Computed values

crystal	space group	case	method	remark	result
orthorhombic Hf0.5Zr0.5O2(100) on amorphous SiO2	-	Hf atom (bonded to 7 O at 2.05 to 2.27 Å; 2.7 Å from the defect's centre; 4.0 Å into the orthorhombic Hf0.5Zr0.5O2 from the interface) at interstitial H (charge +1; 4.0 Å into the orthorhombic Hf0.5Zr0.5O2 from the interface) in a stack	HSE06 ΔSCF	atoms' shifts narrowly missed their lab check; one small model of the interface; the alloy is an ordered stand-in; the frozen core made Hf's shifts 21% too large in test molecules	Hf 4f binding energy shift with respect to the same atom without the defect 0.21 eV
amorphous indium zinc oxide (In:Zn = 1:3 in atomic ratio) with interstitial hydrogen	-	averaged over sites	DD-PBE0	a learned potential made the glass; not checked against measurements	lowest single-hop oxygen-to-oxygen proton migration barrier, charge +1 0.61 eV
B6O	R-3m	-	r²SCAN+rVV10//rev-vdW-DF2	not checked against measurements	harmonic Gibbs free energy of formation at 200 °C from α-boron and O2 gas at 1 bar -0.680 eV per atom; harmonic Gibbs free energy of formation at 300 °C from α-boron and O2 gas at 1 bar -0.665 eV per atom; harmonic Gibbs free energy of formation at 400 °C from α-boron and O2 gas at 1 bar -0.650 eV per atom
free-standing defect-free H-phase MoS2 monolayer with one Ti adatom, at 4% biaxial tensile strain	-	-	RPBE on r²SCAN+rVV10 geometries	not checked against measurements; may not be converged; assumes that the spin changes freely	out-of-plane migration barrier through the layer from the landing site 0.85 eV
a-Ga2O3	-	quenched sample no. 2, free of defects	HSE06 ΔSCF on r²SCAN geometries	such values missed their lab check; a learned potential made the glass	shift in mean XPS binding energy difference (O 1s − Ga 2p), referenced to crystalline β-phase Ga2O3 -0.10 eV
Ir(111) with 5.9×10¹⁴ Cl/cm² on its terrace	-	etch step *IrCl2 + *Cl → IrCl3(g) (the Ir is an adatom, and takes Cl from the terrace), surface unit cell of 1.02 nm²	transition-state theory on r²SCAN+rVV10	not checked against measurements; the products lie above the transition state	log10 k for crossing the barrier at 25 °C (k in s⁻¹) 7.2; log10 k for crossing the barrier at 250 °C (k in s⁻¹) 9.4; log10 k for crossing the barrier at 600 °C (k in s⁻¹) 10.7
single gas-phase pair of neutral Li and Cr atoms	-	lowest-lying state found, central collision (b = 0), energy in the centre-of-mass frame	scalar-relativistic r²SCAN	not checked against measurements	distance of closest approach r0 at E = 1 eV 1.754 Å; distance of closest approach r0 at E = 3 eV 1.496 Å; distance of closest approach r0 at E = 10 eV 1.155 Å; distance of closest approach r0 at E = 30 eV 0.877 Å; distance of closest approach r0 at E = 100 eV 0.621 Å; distance of closest approach r0 at E = 300 eV 0.4182 Å
amorphous Ga-Zn oxide (Ga:Zn = 1:2)	-	H atom (neighbours Ga at 1.64 Å (which has 3 O), Zn at 1.78 Å (3 O); nearest O at 2.77 and 2.78 Å) at an O vacancy holding two H (charge 0; as two H on metals; the missing O was bonded to 2 Ga and 1 Zn; nearest metals Ga at 1.8 Å, Zn at 2.0 Å, Zn at 2.5 Å, Zn at 2.6 Å and Zn at 3.5 Å)	LAK on r²SCAN geometries	such values missed their lab check, which had only other elements; a learned potential made the glass; includes a lasting rearrangement of the glass	electric quadrupole coupling constant C_Q of the ²H nucleus 0.056 MHz; ηQ 0.62
gas-phase oxidative addition Ir(acac)(CO) + N2H4 → Ir(acac)(NH2)2(CO)	-	acac: acetylacetonate	ωB97M-V//ωB97X-D3(BJ)	this method missed its lab check on transition metals' reaction enthalpies	reaction enthalpy ΔHr (298 K) -212.5 kJ mol⁻¹; ΔGr at 1 bar and 100 °C -148.3 kJ mol⁻¹; ΔGr at 1 bar and 200 °C -131.2 kJ mol⁻¹; ΔGr at 1 bar and 300 °C -114.5 kJ mol⁻¹; ΔGr at 1 bar and 400 °C -98.0 kJ mol⁻¹
a-HfO2/a-InGaZn4O7 stack	-	O atom (bonded to 1 H at 0.97 Å, 1 Zn at 1.99 Å and 2 Hf at 2.23 to 2.75 Å; bonded to the added H; 0.1 Å into the amorphous InGaZn4O7 from the interface) at an O vacancy with added 2 H (charge +2; 0.1 Å into the amorphous InGaZn4O7 from the interface) in a stack	r²SCAN ΔSCF on HSE06 geometries	atoms' shifts narrowly missed their lab check; one small model of the interface; includes a wider rearrangement of the stack	O 1s binding energy shift with respect to the same atom without the defect 2.27 eV
gaseous InH(NH2)	-	name: amidohydridoindium	r²SCAN-D4//ωB97X-D3(BJ)	not checked against measurements; a structure keeps a stray imaginary mode	adiabatic ionization energy 6.73 eV; adiabatic EA 1.45 eV; anion VDE 1.69 eV
single gas-phase pair of neutral O and Pd atoms	-	lowest-lying state found, central collision (b = 0), energy in the centre-of-mass frame	scalar-relativistic ωB97M-V	not checked against measurements	distance of closest approach r0 at E = 1000 eV 0.4509 Å; distance of closest approach r0 at E = 3000 eV 0.293 Å
orthorhombic LuNiSi2	Cmcm	at the r2SCAN equilibrium geometry, lattice constants ordered a < c < b	r²SCAN with spin–orbit coupling	-	specific Sharvin conductance, (001) plane 0.583 ×10¹⁵ S/m²; specific Sharvin conductance, (100) plane 0.546 ×10¹⁵ S/m²; specific Sharvin conductance, (010) plane 0.422 ×10¹⁵ S/m²; specific Sharvin conductance, (110) plane 0.545 ×10¹⁵ S/m²; specific Sharvin conductance, (101) plane 0.556 ×10¹⁵ S/m²; specific Sharvin conductance, (011) plane 0.580 ×10¹⁵ S/m²
reaction B(CH3)3(g) + SiH4(g) → CH3B(CH3)SiH3(g) + CH4(g)	-	-	transition-state theory with Eckart tunneling on PW6B95-D3(BJ)//ωB97X-D3(BJ)	not checked against measurements	log₁₀ of the second-order rate constant (cm³ molecule⁻¹ s⁻¹) in the infinite-pressure limit at 100 °C -30.8; log₁₀ of the second-order rate constant (cm³ molecule⁻¹ s⁻¹) in the infinite-pressure limit at 200 °C -27.1; log₁₀ of the second-order rate constant (cm³ molecule⁻¹ s⁻¹) in the infinite-pressure limit at 300 °C -24.6; log₁₀ of the second-order rate constant (cm³ molecule⁻¹ s⁻¹) in the infinite-pressure limit at 400 °C -22.8
WSi2	-	(2 1 -3) facet, C11b structure, unreconstructed, vicinal to (110)	GGA-PBEsol	not checked against measurements	γ_surf 2.81 J m⁻²
HfO2:La (Pca2₁, 6.25% cation-site substitution, 1.56% of O sites vacant for charge balance)	-	(001) layer strained biaxially by +2%, random alloy modelled by a single Hf30La2O63 SQS, no domain walls, long axis as 1 and polarization direction as 3, fluorite taken as the nonpolar reference	GGA-PBEsol	not checked against measurements	elastic stiffness constant C44 80 GPa; elastic stiffness constant C55 56 GPa; elastic stiffness constant C66 91 GPa
regular O atom near the a-HfO2/a-InGaZnO4 interface	-	0.8 Å into the amorphous HfO2 from interface 1, total charge +1, reaction: O-H → H on another O, sought towards the channel's middle	HISS	one path at one site in one model; may include a change elsewhere in the stack; the products have a lower arrangement; not checked against measurements	backward barrier 0.54 eV; EFS − EIS -0.24 eV
orthorhombic YNiAl4	Cmcm	at the r2SCAN equilibrium geometry, lattice constants ordered a < c < b	PBEsol + Boltzmann transport with a constant mean free path	not checked against measurements	orbital contribution to the transverse MR ratio (3-axis avg., B·λ = 100 T·nm) 2.1 %; orbital contribution to the transverse MR ratio (3-axis avg., B·λ = 1000 T·nm) 49 %; three-axis-averaged longitudinal orbital magnetoresistance at Bλ = 100 T·nm 1.2 %; three-axis-averaged longitudinal orbital magnetoresistance at Bλ = 1000 T·nm 21 %
bare W(110)	-	O atom (bonded to H and C, and to W of the surface) of intact adsorbed MeOH, coverage 0.88 per nm²	RPBE ΔSCF on r²SCAN+rVV10 geometries	its lab check passed, but had no case like this	O 1s XPS peak position on a Fermi-referenced binding-energy scale calibrated with one measured line 533.55 eV
silanol-terminated SiO2 (α-cristobalite, (101) face) with 4.9 single ≡Si–OH sites per nm²	-	Cl atom (in ClMoO2; bonded to Mo) of the adsorbed product of the step O-SiMe3* + MoO2Cl2 → O-MoO2Cl* + SiMe3Cl (earlier: SiMe3(NMe2) binds at O-H and loses NMe2 as HNMe2), adsorbed at a surface density of 0.61 × 10¹⁴ per cm²	HSE06 ΔSCF on r²SCAN+rVV10 geometries	not checked against measurements; the product may have lower forms	Cl 2p3/2 BE shift (reference: Cl attached to Mo in MoO2Cl2 vapor) -1.03 eV
third intermediate in the aqueous cleavage of the Ge-Si bond of Ge(SiH3)F2-SiH3 (a cluster model of SiGe) by HF2⁻	-	3 further explicit waters, etchant at 1 mol/L, associative path; at this point: adduct	B3LYP-D4/C-PCM	-	d(Ge–Si) for the bond to the leaving group 2.437 Å
intermediate of the gas-phase ligand exchange RhCp(CO)2 + AlH3 → RhH(CO)2 + AlH2Cp	-	on the singlet surface but off the reaction path, with the old bonds as well as the new	ωB97X-D3(BJ)	-	Rh-C internuclear distance for the bond broken in going from reactants to products 2.33 Å; Mayer bond order (MBO) of the Rh–C bond cleaved during the reaction 0.71; Al-H internuclear distance for the bond broken in going from reactants to products 1.78 Å; Mayer bond order (MBO) of the Al–H bond cleaved during the reaction 0.37; d(Rh–H) for the bond formed by the reaction 1.65 Å; Mayer bond order (MBO) of the Rh–H bond created during the reaction 0.56
isolated Ba⁰–Ba⁰ atom pair	-	lowest-lying state found, unrestricted orbitals	scalar-relativistic Hartree-Fock	unlike r2SCAN's	net unpaired electron count at an internuclear distance of 0.35 Å 2; net unpaired electron count at an internuclear distance of 0.7 Å 2; net unpaired electron count at an internuclear distance of 0.8 Å 6; net unpaired electron count at an internuclear distance of 0.9 Å 0.00; net unpaired electron count at an internuclear distance of 1 Å 0.00; net unpaired electron count at an internuclear distance of 1.6 Å 4
the aqueous equilibrium [Hf(OH)4(H2O)2] ⇌ [Hf(OH)5(H2O)]⁻ + H⁺	-	-	DLPNO-CCSD(T)/CBS//B3LYP-D4 plus ωB97M-V/SMD solvation with no outer waters and a literature proton hydration energy	the same calculation in ωB97M-V/SMD missed its lab check; the method's mean absolute error on like measurements is 4.4 log units	ionisation constant pKa at 25 °C 10.0